Simulation summary

formula & space group & system & functional & result \\
\hline
Au3In2Ga4 & P-3m1 & (0001) slab, 10.8 Å thick layer & GGA-PBEsol & surface energy σ 0.7 J/m^2 \\
SiGe & C2/c & (110) surface, 9.9 Å film, hydrogen-capped & GGA-PBEsol & E_vac − E_VBM 4.7 eV \\